Simulation summary

gas-phase dissociative electron attachment e⁻ + PtHMe(cod) → PtMe(cod) + H⁻, cod: 1,5-cyclooctadiene by ωB97M-V//ωB97X-D3(BJ) (remark: not checked against measurements) => reaction threshold energy from thermochemistry at 0 K 2.72 eV
decomposition of surface-bound Ir(cyclo-CCHCHCHCH)(C$_{2}$H$_{4}$)$_{2}$ to adsorbed Ir(C$_{2}$H$_{4}$)$_{2}$ and adsorbed cyclo-CCHCHCHCH on iridium (111) by harmonic transition-state theory on rev-vdW-DF2 (remark: this method missed its lab check on barriers; an adsorbate's ring lies on the surface, and has nearly left its metal; the saddle has no imaginary mode on a rigid slab; the saddle is mainly another motion than the bond's breaking) => 200 °C forward rate constant, log10(k/s⁻¹) 5.3, 300 °C forward rate constant, log10(k/s⁻¹) 6.8, 400 °C forward rate constant, log10(k/s⁻¹) 7.8
chlorinated monoclinic HfO2(-111), with 2.3 terminal Cl and 6.9 bridging Cl per nm², surface Hf atom (bonded to 4 O and 3 Cl, and to O of the adsorbate; 1.9 Å below the adsorbate-free surface's top heavy atom) beside intact adsorbed MeOH, coverage 0.76 per nm² by PBEsol ΔSCF on r2SCAN+rVV10 geometries (remark: its lab check passed, but had no case like this; its calibration, in a metal, may not carry over; less sure for a transition metal in a compound) => BE(Hf 4f7/2) relative to E$_{vac}$ of the surface prior to adsorption (single-line experimental calibration) 22.97 eV
β-Ga$_{2}$O$_{3}$, Zn-F pair (Zn$_{\mathrm{Ga}}$–F$_{\mathrm{O}}$), charge +1, spin 1/2, on the Ga site with 4 O at a mean 1.84 Å and the O site with 3 Ga at a mean 1.91 Å, about C1 symmetry, nucleus: Ga with 6 O at 1.92 to 2.07 Å, 2.03 Å from the atom with the most spin by DD-PBE0 on HSE06 geometries => Voronoi spin population of the atom -0.005 electrons
interstitial oxygen in low-density amorphous InGaZnO$_{4}$ (4.75 g/cm³), site hosting a peroxide (O₂²⁻) unit at defect charge 0, one O lying 2.17 and 2.25 Å from two In atoms, the other 2.09 Å from Zn and 2.16 Å from In by HISS (remark: a learned potential made the glass; not checked against measurements, and a related check on crystals missed; a single hole may be bound too weakly; one site in one model; includes a lasting rearrangement of the glass) => effective U parameter (correlation energy) -1.55 eV
rearranged OH-bearing amorphous Al$_{2}$O$_{3}$ slab with 5.4 Cl atoms per nm² in place of OH, reaction OH(surface) + HCl(g) → Cl(surface) + H2O(g), periodic surface cell, 1.11 nm² in area by rev-vdW-DF2//r2SCAN+rVV10 (remark: not checked against measurements; a rebuilt layer, which a real surface needn't reach; one patch of a glass that a learned potential made) => coverage-averaged reaction energy, 3.6 nm⁻² → this coverage 0.34 eV
bare β-Si$_{3}$N$_{4}$ (0001) surface, surface N atom (bonded to H and 2 Si; 0.3 Å below the adsorbate-free surface's top heavy atom) beside reacted Pt(MeCp)Me3 (split into C9H15Pt (on N and Si) and H (on N)), surface coverage 0.67 nm⁻² by r2SCAN ΔSCF on r2SCAN+rVV10 geometries (remark: its lab check passed, but had no case like this; the surface is metastable, as it has a lower form; other products may be lower) => BE(N 1s) relative to E$_{vac}$ of the surface prior to adsorption (single-line experimental calibration) 403.55 eV, ΔE$_{B}$(N 1s) relative to the substrate line 0.92 eV, initial-state component of the N 1s binding energy shift with respect to the substrate line 0.44 eV, final-state (screening) contribution to the N 1s binding energy shift from the substrate line 0.48 eV
reaction Ni(acac)2(g) + 8 O2(g) → Ni(s) + 10 CO2(g) + 7 H2(g), acac: acetylacetonate by ωB97M(2) with measured sublimation enthalpies (remark: the same calculation in ωB97M-V missed its lab check) => ΔH$_{r}$ at 298 K -32.04 eV
RhSi (space group Pnma), He trapped at a vacancy of Si, He next to 4 Rh by r2SCAN meta-GGA => closest He-Rh contact 2.07 angstrom, He–vacancy distance (vacancy on the nearest ideal Si site) 0.48 angstrom
MgO (space group Fm-3m), Pb on Mg's site, charge 0, atom: Mg with 6 O at 1.95 to 2.13 Å, 4.3 Å from the defect by r2SCAN ΔSCF (remark: such values missed their lab check, which had only other elements; the frozen core may make Mg's shifts 10 to 20% too large) => change in magnesium 2p binding energy from its perfect-crystal value -0.37 eV, Mg 2p initial-state CLS vs. defect-free bulk -0.29 eV, final-state contribution to the Mg 2p core-level shift relative to the perfect crystal -0.08 eV
monoclinic ZrO$_{2}$ (space group P2$_{1}$/c, monoclinic), vanadium substitutional on Zr, charge 0, spin 1/2, about C1 symmetry, nucleus: Zr with 7 O at 2.04 to 2.29 Å, 3.15 Å from the atom with the most spin by HSE06 hybrid DFT => Voronoi spin population of the atom 0.002 electrons, local s-channel spin population (PAW-sphere projection) 0.002 electrons, d-orbital spin population in the atom's PAW sphere 0.001 electrons
the gas-phase ligand exchange SiH3I + BH3 → SiH4 + BH2I by ωB97M-V//ωB97X-D3(BJ) (remark: not checked against measurements) => enthalpy of reaction at 298 K 3.0 kJ/mol, ΔG of reaction at 100 °C and 1 bar 3.1 kJ/mol, ΔG of reaction at 200 °C and 1 bar 3.3 kJ/mol, ΔG of reaction at 300 °C and 1 bar 3.5 kJ/mol, ΔG of reaction at 400 °C and 1 bar 3.6 kJ/mol
zinc-blende GaP (space group F-43m), vacancy of Ga next to interstitial H, charge -2, C3v symmetry, atom: the defect's H, with 1 P as neighbours by r2SCAN meta-GGA => largest eigenvalue of the on-site force-constant matrix (all other atoms held fixed) 19.6 eV/Å², on-site force constant along the intermediate principal axis (all other atoms fixed) 1.25 eV/Å², self-force constant along the softest principal axis with the rest of the lattice frozen 1.24 eV/Å², harmonic ZPE(H) − ZPE(D) 62 meV
gas-phase dissociation Hf(NMe2)3(SMe)⁺ → Hf(NMe2)2(SMe)⁺ + NMe2 by ωB97M-V//ωB97X-D3(BJ) (remark: not checked against measurements) => dissociation energy at 0 K 2.56 eV
c-Si, C-Al pair (C$_{\mathrm{i}}$–Al$_{\mathrm{Si}}$), spin magnetic moments of 1 and 0 μB in charge states 0 and -1, respectively, metastable in charge state -1 by HISS (remark: this method missed its lab check) => acceptor ionization energy (0/-) 1.19 eV, (0/-) defect level below the bottom of the conduction band 0.23 eV
wurtzite AlN, Li-Ge pair (Li$_{\mathrm{Al}}$–Ge$_{\mathrm{Al}}$), charge 0, spin 1/2, about Cs symmetry, nucleus: Al with 4 N at 1.87 to 1.91 Å, 1.89 Å from the atom with the most spin, mean of 2 alike by DD-PBE0 on HSE06 geometries (remark: the isotropic part lacks core polarization) => a$_{iso}$(²⁷Al) -26.8 MHz, ²⁷Al anisotropic hyperfine constant b (A∥ = a + 2b) 1.00 MHz
the aqueous equilibrium [Zr(C6H6O7)(H2O)5]²⁺ ⇌ [Zr(C6H5O7)(H2O)5]⁺ + H⁺, ligand, in any protonation state: citrate by ωB97M-V/SMD//B3LYP-D4 with no outer waters and a literature proton hydration energy (remark: this method missed its lab check; the method's mean absolute error on like measurements is 4.1 log units) => dissociation constant (pKa, 25 °C) -4.5, ΔG°_rxn(25 °C) -25.8 kJ/mol
the reaction CNH2* → CNH* + H* on Co/Si-terminated CoSi2(110) by RPBE//rev-vdW-DF2 (remark: not checked against measurements) => reaction energy with each species adsorbed separately 0.16 eV
oxygen-doped BAs (F-43m) with a dopant concentration of 5.7×10²⁰ atoms/cm³ (1.56% of the arsenic replaced), host at its undoped r2SCAN lattice constants, regularly spaced neutral dopants with local mm2 symmetry, without spin-orbit effects by LAK on r2SCAN geometries (remark: not checked against measurements; another form is close in energy, and other methods may prefer it) => net magnetisation per impurity atom 1 μ_B, local magnetization on O 0.03 μ_B, magnetic moment on the neighbours of O 0.41 μ_B
V_N–2F complex near the interface of SiO$_{2}$ on the polar Al$_{0.25}$Ga$_{0.75}$N faces, Al$_{0.25}$Ga$_{0.75}$N side of interface 1 with SiO$_{2}$ (Al$_{0.25}$Ga$_{0.75}$N(0001), metal polarity), distance 1.3 Å by HSE06 hybrid DFT (remark: one site in one model; its depth differs with its charge) => spin-only total magnetic moment of the supercell, charge state -2 1 μ_B, Hirshfeld spin on the main spin-bearing atom, Ga, q = -2 0.45 μ_B
densified amorphous SiO2, reaction Si-O + HCl → Si-Cl + H-O of one molecule with one Si-O bond, at one 1.62 Å bond picked as typical, with the attacked Si bonded to 4 O, and the leaving O to 2 Si at an angle of 137° to the bond, at the transition state by r2SCAN+rVV10 (remark: the glass is a bond-switching model; the highest of 2 saddles) => d(Si–O) between the attacked and leaving atoms 1.98 angstrom, distance between the attacked Si and the Cl of the molecule 2.13 angstrom, distance between the Cl of the molecule and the transferred H 2.03 angstrom, distance between the leaving-group oxygen and the transferring hydrogen 0.99 angstrom
a single Mg adatom on bare TaC(100) by RPBE (remark: the same calculation in r2SCAN+rVV10 missed its lab check on barriers) => adatom migration barrier for hopping in the most favourable direction 0.187 eV
pyridine adsorbed on Ge(110), with one H on each top Ge atom, non-dissociative adsorption, θ = 0.74 nm⁻² by r2SCAN+rVV10 => sum of the net atomic Bader charges over the adsorbate 0.00 e, ΔE$_{vac}$ on adsorption -0.22 eV
TiC (space group Fm-3m, cubic), migration of the Li interstitial by RPBE on r2SCAN geometries (remark: not checked against measurements) => migration energy for three-dimensional diffusion 1.44 eV, solution energy at the highest saddle point, relative to bulk Li 5.25 eV